Calculated properties

* ordered Sn₀.₁₂₅Ge₀.₁₂₅Si₀.₇₅ in I4̄, no. 82, +2.4% biaxial strain parallel to (100): DFT (PBEsol) energy relative to the unstrained cell 10.79 meV/atom, mean in-plane stress, positive in tension 3.230 GPa
* Sr₂Sn₂Bi in Cmmm, no. 65: LAK density of states within about 0.2 eV of the Fermi level 0.317 states/eV per atom